Calculated properties

formula & system & functional & remark & ⁷¹Ga QCC (C_Q) [MHz] \\
\hline
amorphous InGaZnO4 of low density (5.53 g/cm³) & Ga atom (bonded to 4 O; 3.99 Å from the defect) at interstitial H (charge -1; as a hydroxyl; nearest metals Zn at 2.4 Å, Ga at 2.5 Å, In at 2.5 Å, In at 2.8 Å and Ga at 3.2 Å) & LAK on r2SCAN geometries & such values missed their lab check; a learned potential made the glass; metals trap two of the electrons, and in HSE06 such forms are almost never as stable as charge +1; includes a lasting rearrangement of the glass & -22.9 \\